Computed values

- monoclinic EuIn₄ (C2/m): DFT-PBE net spin moment 1.41 Bohr magnetons per atom
- orthorhombic MnGa₂ (Cmmm): r2SCAN+rVV10 average volume per atom 14.9 Å3/atom
- Cr3VO5N (Pc): the learned potential PET-OMATPES, at its own relaxed structure and not DFT's volume after relaxation with a machine learning potential 9.79 Å3/atom, formation energy from a machine learning potential at its own optimized geometries -2.201 eV atom⁻¹, formation energy with respect to competing phases, with relaxations and energies from the same ML interatomic potential 39 meV per atom
- hexagonal ZrNi₄B (P6/mmm): DFT-r2SCAN ΔEf -0.44 eV atom⁻¹
- monoclinic HBrO₃ (Cc): r2SCAN+D4 net spin moment 0.00 Bohr magnetons per atom
- orthorhombic YCuMgSe₂S (Cmcm): DFT-HSE06 theoretical direct band gap 2.24 eV, mass per unit volume 5.20 g/cm3, energy relative to competing phases 56 meV per atom
- rhombohedral Na₃YbF₆ (R3̄): DFT-r2SCAN largest atomic magnetic moment 0.96 μ_B, saturation magnetic polarisation Js 0.08 T, energy of the lowest non-ferromagnetic order relative to the ferromagnetic state 0.0 meV per magnetic atom
- CuBrCl8 (P1): DFT-PBE mass per unit volume 1.83 g/cm3, energy relative to competing phases 64 meV per atom, cohesive energy 1.76 eV atom⁻¹
- triclinic Cd₂SnSe₄ (P1): r2SCAN+rVV10 mass per unit volume 5.50 g/cm3, energy relative to competing phases 37 meV per atom, cohesive energy 2.99 eV atom⁻¹
- TlSe-type TlInS₂: DFT-r2SCAN shear modulus G 13 GPa, Young modulus 34 GPa
- hexagonal HfCuSn (P6₃mc): DFT-r2SCAN average volume per atom 18.4 Å3/atom
- LiTaWO6 (Ima2): DFT-PBE average volume per atom 15.9 Å3/atom